Simulation summary

Q: What does HISS give for the (100) facet of orthorhombic Mg2CdS2Se (#36) (t_film = 18.5 Å)?
A: The calculated bandgap energy is 4.0 eV.

Task: estimate the HSE result for orthorhombic CoPd5HfGe4 (#38).
Answer: calculated bandgap energy 0.0 eV